Simulation summary

formula	symmetry	system	theory	remark	result
amorphous Si2N2O (1.7 NH2/nm², 3.4 OH/nm², 3.4 NH/nm²)	-	reaction N-H* + SiMe3(NMe2) → N-SiMe3* + HNMe2 (SiMe3(NMe2) = (dimethylamino)trimethylsilane), in-plane cell area 1.18 nm²	optB88-vdW//r2SCAN+rVV10	r2SCAN+rVV10 missed its lab check on barriers; its edge-sharing tetrahedra may be unusually reactive; one patch of a glass that a learned potential made; the slab has a lower form	activation barrier from the adsorbed state 1.16 eV; energy of the transition state with respect to the separated reactants 0.22 eV
*MoO(NH3)Cl → *MoO(HCl)(NH2) on β-Mo2N(001) (Mo/N termination)	-	-	harmonic transition-state theory on RPBE//rev-vdW-DF2	only an estimate, as no saddle converged	200 °C forward rate constant, log10(k/s⁻¹) -11.5; 300 °C forward rate constant, log10(k/s⁻¹) -6.9; 400 °C forward rate constant, log10(k/s⁻¹) -3.7; log10 kr (s⁻¹) for the reverse reaction at 300 °C 11.2
SiH3(NMe2) adsorbed on Si(100)-(2×1), with one F on each dimer atom	-	coverage 0.85 per nm², reacted: split into SiC2H8NF (with F from the surface, unbound) and H (on Si), 1 Si-H bond opened	ωB97M-V//r2SCAN+rVV10	not checked against measurements; other products may be lower	energy change on reactive adsorption of the gas-phase molecule (negative if exothermic) -1.30 eV
Ir	Fm-3m, no. 225	under uniaxial strain perpendicular to (100), in-plane lattice parameters fixed	DFT (PBEsol)	past the first instability in r2SCAN	true tensile stress at 12% strain 50.7 GPa; true tensile stress at 15% strain 56.0 GPa; true tensile stress at 18% strain 59.1 GPa; true tensile stress at 21% strain 60.5 GPa; true tensile stress at 24% strain 60.7 GPa; true tensile stress at 27% strain 60.1 GPa
gaseous Co(CO)3(NO)	-	name: tricarbonyl(nitrosyl)cobalt	ωB97M-V//ωB97X-D3(BJ)	spin-contaminated	N 2p contribution to the orbital occupied by the extra electron at the optimized anion geometry 50 %; O 2p contribution to the orbital occupied by the extra electron at the optimized anion geometry 41 %; C 2p contribution to the orbital occupied by the extra electron at the optimized anion geometry 4 %; rms radius of the anion orbital holding the extra electron after geometry relaxation 1.5 Å
cubic Sc2O3	Ia-3	interstitial H, in its lowest form at each charge	DFT (r2SCAN)	not checked against measurements	relaxation volume for q = -1, EF at the VBM 3.6 Å3; charge-state -1 relaxation volume, Fermi level pinned to the conduction band edge 2.2 Å3; ∂E^f/∂ε_biax, (001) plane, tensile ε > 0, q = -1, EF = VBM -45 meV/%; strain sensitivity of the defect formation energy under [110] uniaxial tensile stress, signed minimum over orientations (q = -1, Fermi level at VBM) -27 meV/%; strain coefficient of the formation energy (tension positive) for uniaxial loading along [110] with free lateral relaxation, most positive over orientations, charge -1, Fermi level at EV -7 meV/%
one Ni atom filling a monovacancy 2.2 Å beneath the Ta(110) surface	-	-	r2SCAN+rVV10 on rescaled rev-vdW-DF2 geometries	the same calculation in rev-vdW-DF2 missed its lab check on pure metals	substitutional incorporation energy of Ni from its ferromagnetic elemental solid, with the displaced Ta placed in solid Ta 0.45 eV; segregation energy E_seg with respect to the same type of site at a depth of 4.6 Å (negative if this site is favoured) 0.34 eV
low-density amorphous InGaZnO4 (4.75 g/cm³)	-	O atom (bonded to 1 In and 2 Ga at 1.89 to 2.15 Å), quenched sample no. 2, free of defects	LAK on r2SCAN geometries	such values missed their lab check; a learned potential made the glass	oxygen-17 quadrupolar coupling C_Q 3.83 MHz